When substitutional In on an Al site near the amorphous Al$_{2}$O$_{3}$/amorphous InGa$_{3}$Zn$_{2}$O$_{8}$ interface (1.3 Å into the amorphous Al2O3 from interface 2, at a site bonded to 4 O, Fermi level at the VBM of amorphous InGa3Zn2O8, against tetragonal In and fcc Al) is calculated with r²SCAN (remark: one site in one model; not checked against measurements), the formation energy (q = 0) is 4.51 eV.
We ran LDA on polar orthorhombic (Pca21) HfO2 with Ba on 6.25% of the cation sites and compensating vacancies on 3.12% of the O sites (clamped to the polar phase's (111) plane at 0% biaxial strain, in its own lowest orientation, one quasi-random Hf30Ba2O62 cell) (remark: not checked against measurements) and found that its smallest pseudocubic lattice constant is 4.970 angstrom, its length of the middle pseudocubic axis is 5.051 angstrom and its largest of the three pseudocubic cell lengths is 5.227 angstrom.
When an O atom (bonded to 3 In and 1 Ga at 1.95 to 2.56 Å) in amorphous In-Ga-Zn-O (In:Ga:Zn = 3:2:1) (no defects, quench #5) is calculated with r2SCAN with semicore states (remark: such values missed their lab check; a learned potential made the glass), the ¹⁷O QCC (C_Q) is -2.00 MHz.
When a hydrogen–scandium defect pair (H$_{i}$–Sc$_{Si}$) in 4H-SiC (4H polytype, charge -2, on the Si site with 4 C at 1.88 to 1.89 Å, atom: Si with 4 C at 1.83 to 1.93 Å, 1.8 Å from the defect) is calculated with r2SCAN ΔSCF (remark: such values missed their lab check; the frozen core may make Si's shifts 10 to 20% too large), the Si 2p binding energy shift with respect to the corresponding site in the pristine bulk is -0.97 eV, the Si 2p core-level binding energy shift relative to the average over Si sites in the perfect crystal is -0.98 eV, the Si 2p initial-state CLS vs. the equivalent site in defect-free bulk is -0.91 eV and the ΔE$_{B}$(Si 2p) due to final-state effects (vs. the same site in the pristine host) is -0.06 eV.
We ran DD-PBE0 on HSE06 geometries on a nitrogen–fluorine defect pair (N$_{O}$–F$_{O}$) in alpha-Al$_{2}$O$_{3}$ (charge -1, spin 1/2, about C1 symmetry, nucleus: O with 4 Al at 1.86 to 1.90 Å, 1.87 Å from the atom with the most spin) (remark: this charge is never the stable one) and found that its isotropic hyperfine parameter a for ¹⁷O is -109 MHz, its electron–nuclear dipolar coupling constant T for ¹⁷O (A∥ = A$_{iso}$ + 2T) is -7.07 MHz and its Voronoi atomic spin population ρ is 0.063 electrons.
We ran r2SCAN ΔSCF on r2SCAN+rVV10 geometries on a Br atom (bonded to Ga; accepting an H bond from O; one of 3 alike) of intact adsorbed GaBr3 on α-cristobalite SiO$_{2}$(101) surface with 4.9 single silanol groups per nm² (surface coverage 0.61 nm⁻²) (remark: not checked against measurements) and found that its Br 3d5/2 binding energy shift relative to Br bonded to Ga in gas-phase GaBr$_{3}$ is -1.16 eV, its initial-state term of ΔE$_{B}$(Br 3d5/2) relative to Br attached to Ga in GaBr$_{3}$ gas is -0.56 eV and its screening contribution to the Br 3d5/2 binding energy shift with respect to Br bound to Ga in gaseous GaBr$_{3}$ is -0.60 eV.
When Ge on Al's site next to Li on Al's site in wurtzite AlN (P63mc) (charge +1, spin 1, about C1 symmetry, nucleus: Al with 4 N at 1.86 to 1.89 Å, 1.89 Å from the atom with the most spin) is calculated with DD-PBE0 on HSE06 geometries (remark: the ground state is unsure; the sign means little, as η is near 1), the e²qQ/h of ²⁷Al is 4.04 MHz.
We ran ωB97M-V/SMD//B3LYP-D4 on the aqueous reaction HF + Si(OH)3(SiF3) → SiF4 + SiH(OH)3 (undissociated molecules at 1 mol/L in pure water, no explicit solvent) (remark: checked against only a few measurements; the continuum hydrates HF too weakly) and found that its free-energy change ΔG from reactants to products at 25 °C is -147.0 kJ/mol and its ΔE$_{rxn}$ (electronic) is -138.2 kJ/mol.
We ran r²SCAN on an interstitial tantalum atom in β-Si$_{3}$N$_{4}$ (total magnetic moment 2 μB for q = +3 and 3 μB for q = +2) (remark: such values missed their lab check) and found that its full width at half maximum of the emission band at 0 K for electron capture at charge +3 is 0.49 eV.
We ran HSE on a vacancy on the germanium sublattice in quartz-type GeO$_{2}$ (total magnetic moment 1 μB for q = -3 and 0 μB for q = -4) (remark: one charge is never the lowest (negative U); an unsure charge correction; the carrier changes its orbital on the way; one vibration describes it poorly; from an extrapolated curve; such barriers missed their lab check, and real ones can be far lower) and found that its Marcus electron-capture barrier, q = -3 is 0.04 eV, its ΔE$_{b}$ for hole capture, q = -4 (classical, from potential energy curves along the configuration coordinate) is 1.39 eV and its Marcus hole-capture barrier, q = -4 is 0.69 eV.
We ran r2SCAN molecular dynamics on the recoil ejection of Mo from the surface of single layer of MoS$_{2}$, modified by S→O substitution at 8.6 per nm² (Mo pushed directly away from the surface along its normal, 3 Mo-S and 3 Mo-O bonds holding it, 1.63 Å beneath the uppermost atom, 1.40 nm² cell at 0 K) (remark: not checked against measurements; it probably has to squeeze past another atom; from the kinematics of one elastic head-on hit from behind, so not a sputtering threshold) and found that its minimum incident He ion energy to reach the recoil threshold is 101 eV, its minimum incident Ne ion energy to reach the recoil threshold is 27.1 eV, its minimum incident Ar ion energy to reach the recoil threshold is 18.7 eV, its minimum incident Kr ion energy to reach the recoil threshold is 15.6 eV, its minimum incident Xe ion energy to reach the recoil threshold is 15.9 eV and its knock-on threshold (incident electron energy) is 467 keV.
When Co (No. 194) ((10$\bar{1}$0) equi-biaxial tensile straining with free Poisson relaxation perpendicular to the plane) is calculated with RPBE (remark: not checked against measurements; the functionals may not fail in the same way; in PBEsol an instability sets in before the peak), the theoretical strength σ$_{th}$ under biaxial loading (first maximum of true stress vs. strain) is 17.2 GPa and the nominal equibiaxial strain at the stress maximum is 8.5 %.
We ran transition-state theory on PBEsol on a single Al adatom at a close-packed step of V(110) (remark: the same calculation in r2SCAN+rVV10 missed its lab check on barriers; the prefactor is assumed, and may be tenfold off) and found that its step-down rate per path via exchange with a step-edge atom at 25 °C is 2.5e+09 s⁻¹, its step-down rate per path via exchange with a step-edge atom at 100 °C is 1e+10 s⁻¹, its step-down rate per path via exchange with a step-edge atom at 250 °C is 4.9e+10 s⁻¹ and its step-down rate per path via exchange with a step-edge atom at 400 °C is 1.2e+11 s⁻¹.
We ran r2SCAN ΔSCF on HSE06 geometries on a Si atom (bonded to 1 H at 1.55 Å, 2 Si at 2.36 to 2.38 Å and 1 P at 2.37 Å; bonded to the added H and P; 1.3 Å into the Si0.75Ge0.25 from the Si0.75Ge0.25/SiO2 interface at the channel's upper face) at P on Si's site with added H (charge 0; 1.9 Å into the Si0.75Ge0.25 from the Si0.75Ge0.25/SiO2 interface at the channel's upper face) in a stack of HfO$_{2}$/SiO$_{2}$ on Si$_{0.75}$Ge$_{0.25}$(001) pseudomorphically strained to Si (remark: atoms' shifts narrowly missed their lab check; one small model of the interface; the alloy is an ordered stand-in; the frozen core made Si's shifts 12% too large in test molecules) and found that its Si 2p binding energy shift with respect to the same atom without the defect is 0.35 eV.
When a single Sr atom adsorbed on a free-standing 1H-MoS$_{2}$ monolayer containing one substitutional Nb at one Mo site (adatom at its adsorption site, supercell with 81 sheet atoms) is calculated with r2SCAN+rVV10 (remark: the spin state depends on the k-mesh), the highest occupied molecular orbital (HOMO) energy with respect to the vacuum on the atom's side of the sheet is -3.05 eV and the LUMO energy relative to the vacuum level on the atom's side is -2.91 eV.
We ran HSE on cadmium substituting for magnesium in MgZnSe$_{2}$ (No. 115) (chemically ordered alloy) and found that its nearest-neighbour distance d$_{NN}$ of Cd (neighbour: Se), charge 0 is 2.60 angstrom and its Cd off-site displacement, q = 0 is 0.01 angstrom.